First-principles data

CdMgZn2Se4 (P-42m), +2.4% biaxial strain in the (110) plane by HSE06@PBE -> computed band gap E$_g$ 1.83 eV